DFT results

## WSi₂, (3 3 -2) surface, C11b structure, unreconstructed, vicinal to (110), third lowest-energy edge termination in PBEsol at midway chemical potentials, whose least coordinated atom is W with 5 neighbours, with 1 fewer Si atom per period than the crystal and its terraces would have
RPBE on rescaled PBEsol geometries results
remark: not checked against measurements
electron work function: 3.90 eV

## amorphous oxide with a metal composition of In:Ga:Zn = 2:1:2, O atom (bonded to 2 In and 2 Zn; 3.59 Å from the defect) at an O vacancy holding two H (charge +2; as one H on metal and a hydroxyl; the missing O was bonded to 3 In and 1 Ga; nearest metals Ga at 1.8 Å, In at 2.3 Å, In at 2.5 Å, In at 2.5 Å and Ga at 3.6 Å)
LAK on r2SCAN geometries results
remark: such values missed their lab check; a learned potential made the glass; the sign means little, as η is near 1
¹⁷O QCC (C_Q): 1.94 MHz

## 1,3-dimethylimidazol-2-ylidene adsorbed on amorphous SiO2 with 2.1 OSiMe3 and 2.1 OH per nm², coverage 0.69 per nm², intact
rev-vdW-DF2//r2SCAN+rVV10 results
remark: not checked against measurements; distant slab atoms move, so it may depend on the cell's size; one small patch, and a learned potential made the glass; the surface is metastable, as it has a lower form; at best metastable, as a reacted form is lower in r2SCAN+rVV10; a bond of the surface opens
ΔE_ads (negative means binding): -0.74 eV

## the reaction Ir(MeCp)(chd)* → Ir(cyclo[C(CH2)CHCHCHCH])(chd)* + H* on Ir(111) precovered with 5.0 O per nm², 1.61 nm² cell, chd: 1,3-cyclohexadiene
RPBE//rev-vdW-DF2 results
remark: the reactant is unbound in this method, so this means little
E_a from the adsorbed reactant: 0.90 eV

## amorphous In-Ga-Zn oxide (In:Ga:Zn = 5:1:6), Zn atom (bonded to 5 O; 3.90 Å from the defect) at an O vacancy holding one H (charge -1; as H on metal; the missing O was bonded to 1 In, 1 Ga and 1 Zn; nearest metals Ga at 1.6 Å, In at 2.2 Å, Zn at 2.9 Å, In at 3.3 Å and In at 3.5 Å)
LAK on r2SCAN geometries results
remark: such values missed their lab check; a learned potential made the glass; it may ionize in a larger cell; metals trap two of the electrons, and in HSE06 such forms are almost never as stable as charge +1
C_Q(⁶⁷Zn): -13.2 MHz

## alpha-Al₂O₃ (R3̄c), complex of substitutional carbon on the aluminum site and an interstitial hydrogen atom (C_Al–Hᵢ), charge -1, spin 1/2, about C1 symmetry, nucleus: Al with 6 O at 1.83 to 2.02 Å, 2.94 Å from the atom with the most spin
DD-PBE0 on HSE06 geometries results
remark: this charge is never the stable one
²⁷Al quadrupolar coupling constant: 8.26 MHz
integrated spin magnetization in the atom's Voronoi volume: 0.002 electrons

## gaseous GaCl2Br⁺, doublet, cation of: bromodichlorogallium
ωB97X-D3(BJ) results
shortest Ga–Cl bond length (central atom to ligand): 2.041 angstrom
longest Ga–Cl distance from the central atom to a ligand: 2.123 angstrom
interatomic distance d(Ga-Br): 2.348 angstrom
smallest ∠(Br–Ga–Cl): 81 deg
largest angle subtended at Ga by Br and Cl: 134 deg
Cl–Ga–Cl angle: 145 deg

## bare Ru(0001), RuO4 adsorbed on a full inhibitor layer of benzotriazole (bound by benzotriazole → C6H5N3*; 1.9 per nm²), 1.57 nm² cell
r2SCAN+rVV10 results
minimum O(molecule)–Ru(surface) distance: 1.94 angstrom
vertical position of the precursor's Ru atom relative to the topmost non-hydrogen atom of the unperturbed layer, positive above: -1.0 angstrom
q_Bader of the adsorbed molecule: -1.65 e